formula, symmetry, method, result
ScHf2N3, P-3m1, r²SCAN, interband part of Im ε(ω) at a photon energy of 3 eV 1.1; interband part of Im ε(ω) at a photon energy of 5 eV 4.6
LuInO3, P63cm, r²SCAN, Vzz at the In nucleus -12.3 ×10²¹ V/m²; ηQ(In) 0.04; In quadrupolar coupling magnitude 229 MHz; highest In NQR frequency 38.2 MHz
La3Rh7As4, C2/m, r²SCAN, enthalpy of formation -0.9 eV atom⁻¹
Sc5PtAl4, P4/mmm, r²SCAN, g(EF) 0.38 per eV per atom
BaMo3Te3, P63/m, HSE, computed bandgap 0.0 eV
HfRh2Pd, P4/mmm, r²SCAN, average Bader charge of Hf 1.80 e; average Bader charge of Rh -0.61 e; average Bader charge of Pd -0.57 e
NbGaSi, Cmcm, r²SCAN, R(450 nm) 49 %; R(550 nm) 51 %; R(633 nm) 48 %; R(650 nm) 48 %
Co2P3O10, P21/m, r²SCAN+U, magnetic moment per atom 0.0 Bohr magnetons per atom
Ti5Nb3, Pmm2, r²SCAN, Ti-3d N(EF) per eV per Ti atom 1.02; Nb-4d N(EF) per eV per Nb atom 0.83
Sc2Zn3Ge3, Pmmm, r²SCAN, elastic stiffness constant C11 144 GPa; elastic stiffness constant C12 66.1 GPa; elastic stiffness constant C13 59.2 GPa; elastic stiffness constant C22 120 GPa; elastic stiffness constant C23 60.0 GPa; elastic stiffness constant C33 161 GPa
Sr2Ge2S5, P21/c, r²SCAN, average Bader charge of Sr 1.58 e; average Bader charge of Ge 1.08 e; average Bader charge of S -1.06 e
BeCoSi2O6, Ibam, r²SCAN+U, Co quadrupolar coupling magnitude 90.9 MHz; highest Co NQR frequency 19.5 MHz; Vzz at the Si nucleus -1.50 ×10²¹ V/m²; ηQ(Si) 0.85
Ni2FeV3(PO4)6, P1, r²SCAN+U, elastic stiffness constant C45 -9.5 GPa; elastic stiffness constant C46 3.4 GPa; elastic stiffness constant C56 6.5 GPa
Pd2MnSn, P4/mmm, r²SCAN with spin–orbit coupling, magnetocrystalline anisotropy constant -0.51 MJ/m³; magneto-crystalline anisotropy energy E_MCA -0.21 meV per magnetic atom
LiAg2Br2Cl, Cmc21, r²SCAN+rVV10 shifted to the HSE06 gap, "direct absorption onset at α = 1 μm⁻¹ 3.47 eV; computed E_onset − Eg 0.05 eV; direct absorption onset at α = 10 μm⁻¹ 4.97 eV; linear absorption coefficient (direct transitions, 589 nm) 0.00 per μm; ideal solar conversion efficiency of a 0.5 micron thick PV cell without phonon-assisted absorption 1.3 %"
La3Mg3Al8, Immm, r²SCAN, ε1 at 633 nm -1.5; ε″(633 nm) 28